DFT results

- rubidium silver fluoride (RbAgF2) [R-3m], neutral missing Rb atom (v_Rb), 28 atoms per supercell: AM05 net spin magnetic moment per cell 1 μB, maximum local spin moment 0.100 μB
- strontium rhodium antimonide (Sr2Rh3Sb4) [Fmmm], (001) facet, 19.9 Å slab: HSE06 hybrid DFT calculated energy band gap 0.00 eV
- LuYGe2O7 [C2], neutral missing Ge atom (v_Ge), 33 atoms per supercell: HSE06 hybrid DFT calculated width of the largest electronic gap close to EF 1.757 eV, calculated occupied-unoccupied gap 1.744 eV, net spin magnetic moment per cell 4 μB, maximum local spin moment 1.042 μB
- zirconium gold carbide (Zr2AuC) [Cmcm], (100) facet, 8.1 Å slab: r2SCAN meta-GGA mean nearest-neighbor separation 2.358 angstrom, height difference between the highest and lowest nuclei in the film 6.699 angstrom, shortest interatomic distance 2.152 angstrom
- Au6Ag2In intermetallic [C2/m], (010) facet, 6.3 Å slab: DFT (PBEsol) work function Φ 4.83 eV
- Ca5PdAg4 intermetallic [P4/mmm]: DFT (PBEsol) electronic density of states near the Fermi level (within about 0.2 eV) 0.625 states/eV per atom
- Mg2PbSnS4 [P2/m], neutral Sn interstitial, 32-atom cell: HSE06 hybrid DFT calculated width of the largest electronic gap close to EF 0.616 eV, calculated occupied-unoccupied gap 0.616 eV
- CuAgAsO4 [I-4], substitutional Pt on the Ag site (Pt_Ag), site fraction 1/4: HSE06 hybrid DFT (remark: doubtful) calculated width of the largest electronic gap close to EF 1.521 eV
- ZrIr2In intermetallic [P4/mmm], substitutional Ta on the Zr site (Ta_Zr), site fraction 1/8: r2SCAN meta-GGA energy of substitution 1.45 eV
- potassium holmium sulfide (KHoS2) [R-3m], (11-20) facet, 4.0 Å slab: HSE06 hybrid DFT (remark: not the ground state) maximum local spin moment 3.961 μB
- ordered Sn0.0625Ge0.0625Si0.875 [I-4m2], neutral missing Si atom (v_Si) (next to 1 Ge and 3 Si), 32 atoms per supercell: DFT (PBEsol) calculated occupied-unoccupied gap 0.000 eV
- Pd5Au intermetallic [C2/m], (010) facet, 12.4 Å slab: r2SCAN meta-GGA (remark: doubtful) electronic density of states near the Fermi level (within about 0.2 eV) 1.886 states/eV per atom